First-principles data

compound & symmetry & case & method & calculated minimum direct band gap [eV] \\
\hline
ordered ZnS$_{0.5}$Se$_{0.5}$ & P3m1, No. 156 & (11$\bar{2}$0) surface plane, film 9.9 angstroms in thickness & HSE06+D3(BJ)-ATM & 3.153 \\